Computed values

SnSi3O8 (P3, #143)
functional: SevenNet-l3i5 (machine-learned potential)
mean atomic volume: 18 A^3/atom

chalcopyrite CdSnAs2 (I-42d)
functional: GGA-PBEsol
mean atomic volume: 28 A^3/atom